DFT results

LAK ΔSCF on r2SCAN geometries predicts that a Ga atom (neighbours O at 1.83, 1.91, 1.93, 1.99 and 2.08 Å; nearest metal Zn at 2.74 Å) in amorphous In-Ga-Zn-O (In:Ga:Zn = 1:3:6) (pristine, quenched model 4) (remark: not checked against measurements; a learned potential made the glass) has a core-level Ga 2p binding-energy shift (relative to its element's mean in the defect-free film) of 0.01 eV. CCSD(T)//PBE0-D3(BJ) gives the gas-phase reaction VCl3(OEt) → VCl3 + OEt (remark: not checked against measurements; the program warned about an electronic state) a bond dissociation enthalpy at 298 K of 354.4 kJ/mol. r2SCAN predicts that a freestanding 0.56 nm (111) film of PtAl (P213, cubic) (thickness: 8 atomic layers, surfaces: nonequivalent, top termination: Pt, cut 0.87 Å above the next Al layer, temperature: 300 K, current direction: [1-21]) (remark: not checked against measurements) has a ballistic conductance per width (Fermi level shifted by -0.2 eV) of 3.37 G₀/nm, a ballistic conductance per width (Fermi level shifted by -0.1 eV) of 3.81 G₀/nm, a ballistic conductance per width (Fermi level shifted by +0.1 eV) of 2.41 G₀/nm and a ballistic conductance per width (Fermi level shifted by +0.2 eV) of 2.50 G₀/nm. r2SCAN predicts that the vacancy–aluminum complex (VO–AlZr) in ordered Hf0.5Zr0.5O2 (Pc, monoclinic) (alloy with ordered site occupancies, energetically preferred defect structure taken separately for each charge) (remark: not checked against measurements) has a lowest principal value of the elastic dipole (positive if it expands the crystal) (charge -1, Fermi level at the valence band top) of -15.1 eV, a middle principal value of the elastic dipole (positive if it expands the crystal) (charge -1, Fermi level at the valence band top) of -11.4 eV and a highest principal value of the elastic dipole (positive if it expands the crystal) (charge -1, Fermi level at the valence band top) of 0.2 eV. HSE06 gives the oxygen–oxygen complex (O_i–O_i) in alpha-quartz silicon dioxide (P3221, trigonal) (charge 0, spin 1, about C1 symmetry, nucleus: O with 2 Si at 1.62 to 1.63 Å, 3.48 Å from the atom with the most spin) a principal ¹⁷O hyperfine value (smallest in size) of -0.51 MHz, a principal ¹⁷O hyperfine value (middle in size) of -0.66 MHz, a principal ¹⁷O hyperfine value (largest in size) of -4.74 MHz and a core-polarization part of the isotropic ¹⁷O hyperfine coupling of 0.87 MHz. r2SCAN+rVV10 predicts that a surface N atom (bonded to 3 H and Al; donating 2 H bonds to N, donating an H bond to O; 0.1 Å below the adsorbate-free surface's top heavy atom) beside reacted acetic acid (split into C2H3O2 (with no bond to the surface) and H (on N)) on AlN(0001) with NH2 (θ = 3/4) and NH3 (θ = 1/4) coadsorbed on separate top-layer Al atoms (surface coverage 1.00 nm⁻²) (remark: the slab has an unscreened polarization field; other products may be lower) has a shortest bond length N-H of 1.02 Å, a longest bond length N-H of 1.05 Å, a bond length N-Al of 1.91 Å, a shortest hydrogen-bond length from H to its acceptor (donated to N) of 1.79 Å and a hydrogen-bond length from H to its acceptor (donated to O) of 1.69 Å. PBEsol ΔSCF on r2SCAN+rVV10 geometries gives a Br atom (bonded to 2 Ru of the surface) of reacted SiBr4 (split into BrSi (on Ru), 2 × Br (on Al and Ru) and Br (on Ru)) on bare RuAl (110) substrate (surface coverage 1.00 nm⁻²) (remark: not checked against measurements; other products may be lower) a core-level Br 3d5/2 binding-energy shift (relative to Br bonded to Si in gaseous SiBr4, after adding the adsorbate-free surface's work function) of -2.69 eV. PBEsol ΔSCF on r2SCAN+rVV10 geometries gives a surface Co atom (bonded to H and 7 Si; 0.6 Å below the adsorbate-free surface's top heavy atom) beside reacted HBr (split into Br (on Co and Si) and H (on Co)) on bare CoSi2(111), ending in a Si-Co-Si trilayer (coverage 0.91 per nm²) (remark: its lab check passed, but had no case like this; its calibration, in a metal, may not carry over; other products may be lower) a core-level Co 2p3/2 binding energy (from the Fermi level, calibrated to one measured line) of 778.58 eV. r2SCAN predicts that polar orthorhombic (Pca21) HfO2 with Sc on 6.25% of the cation sites and compensating vacancies on 1.56% of the O sites ((001)-oriented film at -2% biaxial strain, single Hf30Sc2O63 special quasirandom structure) (remark: not checked against measurements) has a lattice constant a of 5.135 Å, a lattice constant b of 4.929 Å and a lattice constant c of 5.136 Å. rev-vdW-DF2 predicts that TaCl5 adsorbed on Ir(111), with a quarter layer of O in fcc hollows (2×2) (coverage 0.98 per nm², intact) (remark: not checked against measurements; at best metastable, as a reacted form is lower in r2SCAN+rVV10; a bond of the surface opens) has an adsorption energy (negative if bound) of -2.48 eV. DD-RSH-CAM gives a potassium-for-silicon substitution (KSi) in zinc-blende Ge0.5Si0.5 a distance from the K atom to its nearest neighbour, Ge (charge +1) of 2.75 Å, a displacement of the K atom from the lattice site (charge +1) of 1.27 Å, a distance from the K atom to its nearest neighbour, Ge (charge 0) of 2.76 Å, a displacement of the K atom from the lattice site (charge 0) of 1.33 Å, a distance from the K atom to its nearest neighbour, Ge (charge -1) of 2.78 Å and a displacement of the K atom from the lattice site (charge -1) of 1.36 Å. r2SCAN+rVV10 predicts that an R-type WS2 homobilayer with AbA AbA stacking (ε_biaxial = -2%, registry given bottom first, anions in caps) (remark: not checked against measurements) has an energy relative to AbA BcB stacking of 61.40 meV per unit cell and an interlayer spacing between the facing atomic planes of 3.717 Å. HSE06 predicts that As on O's site in alpha-Al2O3 (R-3c) (charge 0, spin 1/2, about C2 symmetry, nucleus: O with 4 Al at 1.86 to 2.05 Å, 2.74 Å from the atom with the most spin, mean of 2 alike) has a principal ¹⁷O hyperfine value (smallest in size) of -7.74 MHz, a principal ¹⁷O hyperfine value (middle in size) of -7.93 MHz, a principal ¹⁷O hyperfine value (largest in size) of -21.2 MHz and a core-polarization part of the isotropic ¹⁷O hyperfine coupling of 3.31 MHz. rev-vdW-DF2 gives atomic S adsorbed on the clean TiN(100) surface (coverage of 0.86 nm⁻²) (remark: a bond of the surface opens) a shortest bond from adsorbate S to surface Ti of 2.15 Å. r2SCAN+rVV10 gives one triplet O2 molecule in amorphous SiOCN (hydrogen content 11 at.%, cell composition Si40O40N18C10H14) (at one cell's bottleneck, in a ring of 7 Si, 2 N and 5 O atoms, centred 1.73 Å from the nearest atom of the undisturbed glass, closest contact O to O 2.37 Å, at the transition state) (remark: the glass is a bond-switching model; the search can miss sites where the gas takes an electron or reacts) a Bader charge of the molecule of -0.05 e, a share of the free molecule's spin that stays on it of 0.97, a bond length in the molecule of 1.226 Å, a largest displacement of an atom of the glass of 1.41 Å and a strain energy of the glass of 0.76 eV. ωB97M-V//ωB97X-D3(BJ) gives the gas-phase dissociative ionization e⁻ + ZnH(OMe) → Zn(OMe) + H⁺ + 2 e⁻ (remark: not checked against measurements) a thermochemical threshold energy at 0 K of 16.93 eV. r2SCAN gives an In atom (bonded to 5 O; 3.14 Å from the defect) at interstitial H (charge -1; as H on metal; nearest metals In at 1.9 Å, In at 2.0 Å, In at 2.9 Å, In at 3.1 Å and In at 3.1 Å) in am-In2O3 (remark: such values missed their lab check, which had only other elements; a learned potential made the glass; usually not the lowest form at this charge) a quadrupole coupling C_Q of ¹¹⁵In of 140 MHz and a field-gradient asymmetry η of 0.46. binary-encounter-Bethe (BEB) theory on Hartree-Fock orbitals with an ωB97M-V threshold gives gaseous SnF2(NH2)2 (name: diamidodifluorotin) (remark: not checked against measurements) a total electron-impact ionization cross section at 100 eV of 9.39 Å², a total electron-impact ionization cross section at 200 eV of 8.04 Å², a total electron-impact ionization cross section at 500 eV of 5.02 Å² and a total electron-impact ionization cross section at 1000 eV of 3.12 Å². HISS predicts that a sulfur-for-oxygen substitution (SO) in baddeleyite-type hafnia (O site with 3 Hf ligands, mean bond length 2.08 Å, net spin moment 0 μB when the charge is +8 and 1 μB when it is +7) (remark: it has rearranged away from the named sites; the same atoms are lower as another defect; one charge is never the lowest (negative U); an unsure charge correction; the carrier changes its orbital on the way; one vibration describes it poorly; from an extrapolated curve; such barriers missed their lab check, and real ones can be far lower) has a classical capture barrier from the configuration-coordinate curves (electron capture at charge +8) of 0.00 eV. r2SCAN+rVV10 predicts that polar orthorhombic (Pca21) Hf0.5Zr0.5O2 ((111) film at +2% biaxial strain, one quasi-random Hf16Zr16O64 cell) has a volume per cation site of 34.28 Å³, a mean polar displacement of the anions from their fluorite sites of 0.267 Å and a mean in-plane stress (positive if tensile) of 6.8 GPa. TASK on r2SCAN+rVV10 geometries gives hexagonal 2H-WS2 (P63/mmc) with S sites 1.56% occupied by As (5.7×10²⁰ dopants/cm³) (layered crystal in bulk form, neutral dopant superlattice, r2SCAN+rVV10 cell parameters of the undoped host, SOC excluded) (remark: not checked against measurements) a Fermi level below the valence band edge (undoped host with as many holes in rigid bands) of 0.371 eV and a density of states at the Fermi level (undoped host with as many holes in rigid bands) of 2.5e+21 per eV per cm³. HISS predicts that DB_In (back bonds to 2 As + 1 O) near the Al2O3/InAs interface on the In-terminated (001) face of InAs (0.7 Å into the InAs from interface 2, the lower cation-terminated (001) face of InAs against Al2O3, total charge 0, reaction: In• + H2 → In-H + H) (remark: one path at one site in one model; the released atom ends up bonded, not free; not checked against measurements) has a reverse barrier of 0.09 eV. r2SCAN+rVV10 predicts that an isolated ZnO(11-20) slab of 14 cation planes built from the P6_3mc wurtzite phase (clean surface) (remark: not checked against measurements) has a mean bond length in cation layer 7 (counted from the surface, mean of both faces) of 1.968 Å. HSE06 on r2SCAN+rVV10 geometries predicts that a stack of MoS2, MoS2 and WS2 (bottom to top) in AbA BaB CbC stacking (site order bottom to top, uppercase = anion, coherently strained layers) (remark: not checked against measurements) has a share of the conduction band minimum on layer 2 from the bottom of 100 % and a share of the conduction band minimum on layer 3 from the bottom of 0.00 %. PBEsol predicts that the Mg_Si substitutional defect at the (110) twin boundary in MnP-type NiSi (Γ = 1/0.68 atoms/nm²) (remark: not checked against measurements) has a segregation energy from a substitutional site in bulk NiSi (negative if bound) (most stable site) of -0.38 eV. HSE06 on r2SCAN geometries predicts that an O atom (bonded to 2 In and 2 Zn at 1.99 to 2.14 Å) in am-InGaZnO4 (pristine, quenched model 7) (remark: such values missed their lab check; a learned potential made the glass) has a quadrupole coupling C_Q of ¹⁷O of -2.86 MHz. r2SCAN predicts that Ni on Ca's site in CaF2 (Fm-3m) (remark: this charge state isn't settled) has a distance from the Ni atom to its nearest neighbour, F (charge +2) of 1.80 Å, a displacement of the Ni atom from the lattice site (charge +2) of 0.00 Å, a distance from the Ni atom to its nearest neighbour, F (charge +1) of 2.12 Å, a displacement of the Ni atom from the lattice site (charge +1) of 0.00 Å, a distance from the Ni atom to its nearest neighbour, F (charge 0) of 2.10 Å and a displacement of the Ni atom from the lattice site (charge 0) of 0.00 Å. r2SCAN+rVV10 gives tetragonal (P42/nmc) Hf0.5Zr0.5O2 co-doped with 12.5 at.% In and 12.5 at.% Nb (cation basis) (fully relaxed, single Hf12Zr12In4Nb4O64 SQS) an effective coordination number of Nb of 5.0, a mean bond length of Nb of 1.960 Å, an effective coordination number of O of 3.0 and a mean bond length of O of 2.111 Å. HSE06 gives the oxygen vacancy with added hydrogen near the interface between Al2O3 and (001) silicon (0.2 Å into the amorphous Al2O3 from interface 1, the upper (001) face of Si against Al2O3) (remark: one site in one model; not checked against measurements) a binding energy (positive if bound) relative to interstitial H 6.4 Å into the amorphous Al2O3 (Fermi level at the VBM of Si) of -0.26 eV and a binding energy (positive if bound) relative to interstitial H 6.4 Å into the amorphous Al2O3 (Fermi level at mid-gap of Si) of -0.26 eV. PBEsol gives cation-codoped polar orthorhombic HfO2 containing In (12.5% of cation sites) and Ta (12.5% of cation sites) (zero external stress, single Hf24In4Ta4O64 SQS cell, concerted ferroelectric switching via tetragonal geometry) (remark: not checked against measurements; the tetragonal structure is no minimum here, so the path may pass by others) a switching barrier of 70.7 meV per formula unit, an energy of the reversed state relative to the start, with the dopants left in place of 0.2 meV per formula unit and a spontaneous polarization (half the charge switched along c) of 53.3 μC/cm². r2SCAN predicts that an O atom (bonded to 2 Ga and 1 Zn; 2.89 Å from the defect) at interstitial H (charge -1; as a hydroxyl; nearest metals Ga at 2.2 Å, Ga at 2.4 Å, Zn at 2.4 Å, Zn at 2.6 Å and Zn at 2.7 Å) in amorphous Ga-Zn oxide (Ga:Zn = 1:1) (remark: such values missed their lab check; a learned potential made the glass; metals trap two of the electrons, and in HSE06 such forms are almost never as stable as charge +1; includes a lasting rearrangement of the glass) has a quadrupole coupling C_Q of ¹⁷O of 6.32 MHz and a field-gradient asymmetry η of 0.34. r2SCAN+rVV10 predicts that the band of the twist of SiH2 bonded to C and Ge (mixed with the rock of CH3 bonded to Si; one mode per cell) at the reacting site after the step SiH3CH3(g) → SiH2CH3* + H* (at neighbouring atoms of two dimers in one row (bare Si and bare Ge)) on clean 2×1-reconstructed Si(001) surface (slab model with a cell area of 2.4 nm²) (remark: the product may have lower forms) has a harmonic wavenumber of 606 cm-1 and a harmonic wavenumber with D in place of H of 434 cm-1.